DFT results

An H atom (of a hydroxyl; nearest O at 0.975 and 1.92 Å; its O has Zn at 2.01 Å (which has 4 O), Zn at 2.06 Å (5 O), In at 2.45 Å (6 O)) at interstitial H (charge -1; as a hydroxyl; nearest metals Ga at 2.4 Å, Zn at 2.5 Å, Zn at 2.5 Å, In at 2.6 Å and In at 3.1 Å) in amorphous InGaZnO4 of low density (5.24 g/cm³) was studied in LAK on r2SCAN geometries (remark: such values missed their lab check, which had only other elements; a learned potential made the glass; metals trap two of the electrons, and in HSE06 such forms are almost never as stable as charge +1; includes a lasting rearrangement of the glass), where its ²H QCC (C_Q) equals 0.257 MHz and its asymmetry parameter η of the electric field gradient tensor equals 0.04.

An H atom (neighbours In at 1.71 Å (which has 3 O), In at 2.39 Å (5 O); nearest O at 2.37 and 2.43 Å) at an O vacancy holding two H (charge 0; as two H on metals; the missing O was bonded to 3 In and 1 Ga; nearest metals Ga at 1.9 Å, In at 2.3 Å, In at 2.3 Å, In at 2.4 Å and In at 3.5 Å) in amorphous oxide with a metal composition of In:Ga:Zn = 5:1:3 was studied in HSE06 on r2SCAN geometries (remark: such values missed their lab check, which had only other elements; a learned potential made the glass), where its ²H QCC (C_Q) equals 0.060 MHz and its asymmetry parameter η of the electric field gradient tensor equals 0.31.

An H atom (neighbours Ga at 1.61 Å (which has 3 O), In at 1.98 Å (5 O); nearest O at 2.70 and 2.77 Å) at an O vacancy holding two H (charge 0; as two H on metals; the missing O was bonded to 1 In and 2 Ga; nearest metals Ga at 1.8 Å, In at 2.2 Å, Ga at 2.5 Å, Ga at 2.9 Å and Ga at 3.5 Å) in non-crystalline In-Ga oxide of metal composition In:Ga = 3:1 was studied in LAK on r2SCAN geometries (remark: such values missed their lab check, which had only other elements; a learned potential made the glass), where its ²H QCC (C_Q) equals 0.075 MHz and its asymmetry parameter η of the electric field gradient tensor equals 0.30.

Within LAK on r2SCAN geometries, an H atom (neighbours Ga at 1.57 Å (which has 3 O), Ga at 1.85 Å (4 O); nearest O at 2.31 and 2.39 Å) at interstitial H (charge -1; as H on metal; nearest metals Ga at 1.6 Å, Ga at 1.9 Å, Ga at 2.8 Å, Ga at 2.9 Å and Ga at 2.9 Å) in amorphous Ga2O3 (remark: such values missed their lab check, which had only other elements; a learned potential made the glass; usually not the lowest form at this charge) is found to have a ²H QCC (C_Q) of 0.090 MHz and an asymmetry parameter η of the electric field gradient tensor of 0.13.

Within HSE06 on r2SCAN geometries, an H atom (neighbours Zn at 1.76 Å (which has 3 O), In at 1.97 Å (5 O); nearest O at 2.72 and 2.75 Å) at an O vacancy holding one H (charge +1; as H on metal; the missing O was bonded to 1 In and 3 Zn; nearest metals Zn at 1.7 Å, In at 2.2 Å, Zn at 2.4 Å, Zn at 2.5 Å and In at 3.3 Å) in amorphous In-Zn oxide (In:Zn = 1:1) (remark: such values missed their lab check, which had only other elements; a learned potential made the glass) is found to have a ²H QCC (C_Q) of 0.056 MHz and an asymmetry parameter η of the electric field gradient tensor of 0.17.

Within DFT-r2SCAN, an H atom (neighbours In at 1.84 Å (which has 5 O), Ga at 2.15 Å (4 O); nearest O at 2.59 and 2.72 Å) at interstitial H (charge -1; as H on metal; nearest metals In at 1.8 Å, Ga at 2.1 Å, Ga at 3.1 Å, Ga at 3.4 Å and Ga at 3.7 Å) in non-crystalline In-Ga oxide of metal composition In:Ga = 1:2 (remark: such values missed their lab check, which had only other elements; a learned potential made the glass; usually not the lowest form at this charge) is found to have a ²H QCC (C_Q) of 0.055 MHz and an asymmetry parameter η of the electric field gradient tensor of 0.07.

Within LAK on r2SCAN geometries, an H atom (neighbours Zn at 1.63 Å (which has 4 O), Zn at 1.71 Å (4 O); nearest O at 2.42 and 2.54 Å) at interstitial H (charge -1; as H on metal; nearest metals Zn at 1.6 Å, Zn at 1.7 Å, Ga at 2.3 Å, Zn at 2.8 Å and In at 3.1 Å) in amorphous oxide with a metal composition of In:Ga:Zn = 1:3:6 (remark: such values missed their lab check, which had only other elements; a learned potential made the glass; usually not the lowest form at this charge) is found to have a ²H QCC (C_Q) of 0.072 MHz and an asymmetry parameter η of the electric field gradient tensor of 0.14.

Within LAK on r2SCAN geometries, an H atom (neighbours In at 1.89 Å (which has 5 O), In at 2.00 Å (5 O), In at 2.18 Å (5 O); nearest O at 2.51 and 2.53 Å) at interstitial H (charge -1; as H on metal; nearest metals In at 1.9 Å, In at 2.0 Å, In at 2.2 Å, Zn at 2.9 Å and In at 3.5 Å) in amorphous oxide with a metal composition of In:Ga:Zn = 5:1:6 (remark: such values missed their lab check, which had only other elements; a learned potential made the glass; usually not the lowest form at this charge; includes a lasting rearrangement of the glass) is found to have a ²H QCC (C_Q) of 0.050 MHz and an asymmetry parameter η of the electric field gradient tensor of 0.66.

Within DFT-r2SCAN, an H atom (of a hydroxyl; nearest O at 1.013 and 1.58 Å; its O has In at 2.08 Å (which has 5 O), In at 2.10 Å (6 O)) at interstitial H (charge -1; as a hydroxyl; nearest metals In at 2.6 Å, In at 2.7 Å, In at 2.8 Å, In at 2.8 Å and Zn at 3.1 Å) in amorphous oxide with a metal composition of In:Ga:Zn = 4:2:3 (remark: such values missed their lab check, which had only other elements; a learned potential made the glass; it may ionize in a larger cell; metals trap two of the electrons, and in HSE06 such forms are almost never as stable as charge +1; includes a lasting rearrangement of the glass) is found to have a ²H QCC (C_Q) of 0.163 MHz and an asymmetry parameter η of the electric field gradient tensor of 0.14.

An H atom (neighbours Zn at 1.61 Å (which has 3 O), Zn at 1.80 Å (4 O); nearest O at 2.76 and 2.91 Å) at an O vacancy holding one H (charge -1; as H on metal; the missing O was bonded to 1 In and 2 Zn; nearest metals Zn at 1.9 Å, Zn at 2.2 Å, In at 2.4 Å, In at 2.8 Å and Zn at 3.1 Å) in amorphous oxide with a metal composition of In:Ga:Zn = 2:1:3 was studied in HSE06 on r2SCAN geometries (remark: such values missed their lab check, which had only other elements; a learned potential made the glass; it may ionize in a larger cell; metals trap two of the electrons, and in HSE06 such forms are almost never as stable as charge +1), where its ²H QCC (C_Q) equals 0.060 MHz and its asymmetry parameter η of the electric field gradient tensor equals 0.46.

An H atom (neighbours Zn at 1.71 Å (which has 3 O), In at 1.99 Å (5 O), In at 2.45 Å (4 O); nearest O at 2.61 and 2.65 Å) at an O vacancy holding one H (charge +1; as H on metal; the missing O was bonded to 2 In and 2 Zn; nearest metals Zn at 1.8 Å, In at 2.1 Å, In at 2.3 Å, Zn at 2.5 Å and In at 3.1 Å) in amorphous oxide with a metal composition of In:Ga:Zn = 1:1:2 was studied in LAK on r2SCAN geometries (remark: such values missed their lab check, which had only other elements; a learned potential made the glass), where its ²H QCC (C_Q) equals 0.043 MHz and its asymmetry parameter η of the electric field gradient tensor equals 0.39.

Within DFT-r2SCAN, an H atom (neighbours Ga at 1.60 Å (which has 4 O), Zn at 1.92 Å (4 O), In at 2.43 Å (3 O); nearest O at 2.37 and 2.40 Å) at an O vacancy holding one H (charge -1; as H on metal; the missing O was bonded to 1 In and 2 Ga; nearest metals In at 1.6 Å, Ga at 1.7 Å, Ga at 2.0 Å, Zn at 3.4 Å and In at 3.8 Å) in amorphous In-Ga-Zn oxide (In:Ga:Zn = 1:2:1) (remark: such values missed their lab check, which had only other elements; a learned potential made the glass; metals trap two of the electrons, and in HSE06 such forms are almost never as stable as charge +1) is found to have a ²H QCC (C_Q) of 0.076 MHz and an asymmetry parameter η of the electric field gradient tensor of 0.19.

An H atom (neighbours In at 1.75 Å (which has 4 O), In at 1.92 Å (5 O); nearest O at 2.40 and 2.50 Å) at interstitial H (charge -1; as H on metal; nearest metals In at 1.8 Å, In at 1.9 Å, Zn at 2.9 Å, In at 3.0 Å and Zn at 3.4 Å) in non-crystalline In-Zn oxide of metal composition In:Zn = 2:1 was studied in DFT-r2SCAN (remark: such values missed their lab check, which had only other elements; a learned potential made the glass; usually not the lowest form at this charge), where its ²H QCC (C_Q) equals 0.084 MHz and its asymmetry parameter η of the electric field gradient tensor equals 0.11.

An H atom (of a hydroxyl; nearest O at 1.004 and 1.69 Å; its O has Ga at 1.87 Å (which has 4 O), Ga at 1.92 Å (5 O)) at an O vacancy holding two H (charge +2; as one H on metal and a hydroxyl; the missing O was bonded to 2 Ga and 1 Zn; nearest metals Ga at 1.8 Å, Ga at 1.9 Å, Zn at 2.1 Å, Ga at 2.5 Å and Ga at 3.7 Å) in amorphous oxide with a metal composition of In:Ga:Zn = 2:1:1 was studied in LAK on r2SCAN geometries (remark: such values missed their lab check, which had only other elements; a learned potential made the glass), where its ²H QCC (C_Q) equals 0.186 MHz and its asymmetry parameter η of the electric field gradient tensor equals 0.09.

Within LAK on r2SCAN geometries, an H atom (neighbours Ga at 1.81 Å (which has 4 O), In at 1.95 Å (5 O); nearest O at 2.40 and 2.47 Å) at interstitial H (charge -1; as H on metal; nearest metals Ga at 1.8 Å, In at 2.0 Å, Zn at 2.4 Å, In at 2.5 Å and Ga at 2.8 Å) in amorphous oxide with a metal composition of In:Ga:Zn = 3:2:1 (remark: such values missed their lab check, which had only other elements; a learned potential made the glass; usually not the lowest form at this charge; includes a lasting rearrangement of the glass) is found to have a ²H QCC (C_Q) of 0.060 MHz and an asymmetry parameter η of the electric field gradient tensor of 0.12.

Within HSE06 on r2SCAN geometries, an H atom (of a hydroxyl; nearest O at 0.982 and 1.73 Å; its O has Ga at 2.04 Å (which has 5 O), In at 2.09 Å (6 O)) at interstitial H (charge +1; as a hydroxyl; nearest metals In at 2.7 Å, Ga at 2.7 Å, In at 2.7 Å, Ga at 2.8 Å and In at 2.9 Å) in non-crystalline In-Ga oxide of metal composition In:Ga = 1:1 (remark: such values missed their lab check, which had only other elements; a learned potential made the glass; includes a lasting rearrangement of the glass) is found to have a ²H QCC (C_Q) of 0.235 MHz and an asymmetry parameter η of the electric field gradient tensor of 0.05.

Within LAK on r2SCAN geometries, an H atom (neighbours Ga at 1.55 Å (which has 4 O); nearest O at 2.44 and 2.47 Å) at an O vacancy holding two H (charge +2; as one H on metal and a hydroxyl; the missing O was bonded to 3 Ga; nearest metals Ga at 2.0 Å, Ga at 2.2 Å, Ga at 2.6 Å, Ga at 3.2 Å and Ga at 3.4 Å) in non-crystalline In-Ga oxide of metal composition In:Ga = 1:5 (remark: such values missed their lab check, which had only other elements; a learned potential made the glass) is found to have a ²H QCC (C_Q) of 0.084 MHz and an asymmetry parameter η of the electric field gradient tensor of 0.11.

Within HSE06 on r2SCAN geometries, an H atom (of a hydroxyl; nearest O at 0.986 and 2.76 Å; its O has In at 2.15 Å (which has 5 O), In at 2.17 Å (6 O), In at 2.35 Å (5 O)) at interstitial H (charge -1; as a hydroxyl; nearest metals In at 2.4 Å, In at 2.5 Å, In at 2.6 Å, In at 2.7 Å and In at 2.9 Å) in amorphous oxide with a metal composition of In:Ga:Zn = 10:1:1 (remark: such values missed their lab check, which had only other elements; a learned potential made the glass; the structure isn't a minimum in HSE06; it may ionize in a larger cell; metals trap two of the electrons, and in HSE06 such forms are almost never as stable as charge +1; includes a lasting rearrangement of the glass) is found to have a ²H QCC (C_Q) of 0.238 MHz and an asymmetry parameter η of the electric field gradient tensor of 0.07.

Within DFT-r2SCAN, an H atom (of a hydroxyl; nearest O at 0.994 and 1.71 Å; its O has Ga at 1.84 Å (which has 4 O), Zn at 2.15 Å (4 O), In at 2.64 Å (5 O)) at interstitial H (charge -1; as a hydroxyl; nearest metals Ga at 2.3 Å, Zn at 2.6 Å, Ga at 2.7 Å, Zn at 2.9 Å and Zn at 3.3 Å) in amorphous oxide with a metal composition of In:Ga:Zn = 1:3:2 (remark: such values missed their lab check, which had only other elements; a learned potential made the glass; metals trap two of the electrons, and in HSE06 such forms are almost never as stable as charge +1) is found to have a ²H QCC (C_Q) of 0.211 MHz and an asymmetry parameter η of the electric field gradient tensor of 0.14.

An H atom (neighbours Zn at 1.63 Å (which has 3 O), Ga at 1.91 Å (4 O), In at 2.33 Å (3 O); nearest O at 2.43 and 2.56 Å) at an O vacancy holding one H (charge -1; as H on metal; the missing O was bonded to 2 In, 1 Ga and 1 Zn; nearest metals Zn at 1.9 Å, Ga at 2.0 Å, In at 2.1 Å, In at 2.4 Å and Ga at 3.4 Å) in amorphous In-Ga-Zn oxide (In:Ga:Zn = 3:1:2) was studied in DFT-r2SCAN (remark: such values missed their lab check, which had only other elements; a learned potential made the glass; it may ionize in a larger cell; metals trap two of the electrons, and in HSE06 such forms are almost never as stable as charge +1), where its ²H QCC (C_Q) equals 0.050 MHz and its asymmetry parameter η of the electric field gradient tensor equals 0.69.

Within LAK on r2SCAN geometries, an H atom (neighbours In at 1.98 Å (which has 5 O), In at 2.18 Å (5 O); nearest O at 2.75 and 2.85 Å) at an O vacancy holding one H (charge +1; as H on metal; the missing O was bonded to 3 In; nearest metals In at 2.0 Å, In at 2.2 Å, In at 2.5 Å, In at 3.2 Å and In at 3.7 Å) in amorphous In2O3 (remark: such values missed their lab check, which had only other elements; a learned potential made the glass) is found to have a ²H QCC (C_Q) of 0.028 MHz and an asymmetry parameter η of the electric field gradient tensor of 0.85.

Within DFT-r2SCAN, an H atom (neighbours Ga at 1.58 Å (which has 4 O); nearest O at 2.68 and 2.75 Å) at interstitial H (charge -1; as H on metal; nearest metals Ga at 1.6 Å, In at 2.7 Å, Zn at 2.8 Å, In at 3.1 Å and Ga at 3.5 Å) in amorphous oxide with a metal composition of In:Ga:Zn = 2:2:1 (remark: such values missed their lab check, which had only other elements; a learned potential made the glass; usually not the lowest form at this charge; includes a lasting rearrangement of the glass) is found to have a ²H QCC (C_Q) of 0.067 MHz and an asymmetry parameter η of the electric field gradient tensor of 0.04.

Within LAK on r2SCAN geometries, an H atom (neighbours Zn at 1.68 Å (which has 3 O), In at 1.99 Å (5 O); nearest O at 2.73 and 2.78 Å) at an O vacancy holding one H (charge +1; as H on metal; the missing O was bonded to 4 In and 1 Zn; nearest metals Zn at 1.9 Å, In at 2.4 Å, In at 2.6 Å, In at 2.8 Å and In at 2.8 Å) in amorphous In-Zn oxide (In:Zn = 5:1) (remark: such values missed their lab check, which had only other elements; a learned potential made the glass) is found to have a ²H QCC (C_Q) of 0.047 MHz and an asymmetry parameter η of the electric field gradient tensor of 0.59.